Computed values

Crystal  Symmetry  System  Functional  Result  measured
Sc4Ni7Si6  Im-3m  -  DFT-PBE  shear modulus 74 GPa; Young's modulus 189 GPa  -
SnAs2S  Pmn21  -  DD-r²SCANH with spin-orbit coupling  computed band gap 0.8 eV  -
CoAs2  P21/c  -  DFT-PBE  computed band gap 0.1 eV  band gap 0.35 eV (thermal gap, approximate)
K2GeO2F2  I4/mmm  -  DFT-HSE06  computed direct band gap 3.60 eV  -
K3Co4F13  I4/mmm  -  DFT-r2SCAN  total magnetic moment per atom 0.0 μ_B/atom  -
LiGdPb6  Fm-3m  -  DFT-r2SCAN  crystallographic density Dx 10.25 g/cc; decomposition energy ΔEd (compound minus competing phases) 14 meV per atom; atomisation energy per atom 3.07 eV per atom  -
YNi3CuAl  P2/m  -  DFT-r2SCAN  mean binding energy of hydrogen atoms occupying interstitial voids 0.32 eV per atom; volumetric swelling on hydrogen uptake 3.5 %; hydrogen uptake in atoms per formula unit 1; energy above the convex hull of competing phases when fully loaded with hydrogen 66 meV per atom; mean hydrogen binding energy in the H-filled host 0.32 eV  -
inverse spinel NiAl2O4  Imma  -  r²SCAN+U  formation energy from the elements -2.7 eV per atom  NiAl2O4 (cubic, Fd-3m): formation enthalpy -1939 kJ/mol (298 K)
NaYSe2  R-3m  -  HSEsol  total magnetic moment per atom 0.0 μ_B/atom  -
Rb2SF6  R3m  -  DFT-r2SCAN  total magnetic moment per atom 0.0 μ_B/atom  -
Ca2HgWO6  P21/c  -  DFT-r2SCAN  shear modulus 28 GPa; Young's modulus 78 GPa  -
NaAg2EuTe4  I4mm  -  r²SCAN+rVV10  mean atomic volume 27 Å³/atom  -
MnNbBr4  P63mc  -  r²SCAN+U+rVV10  crystallographic density Dx 4.53 g/cc  -
PtAu7In2  Amm2  spin-paired calculation  DFT-r2SCAN  formation energy from the elements -0.1 eV per atom  -
LiNi2BeSi2  P-3m1  -  DFT-r2SCAN  formation energy from the elements -0.3 eV per atom  -
Tl3ScF6  Fm-3m  -  DD-r²SCANH with spin-orbit coupling  minimum direct energy gap less the fundamental gap with the dielectric-dependent hybrid DD-r²SCANH 0.37 eV  -